Simulation summary

HSE06 run on WMoSi₂ (110) surface (P4mm, no. 99), 8.9 Å thin film finished: calculated band gap = 0.00 eV
PBEsol run on FePt₂ (101̄0) surface (P6̄2m, no. 189), 6.4 Å thin film finished: calculated band gap = 0.00 eV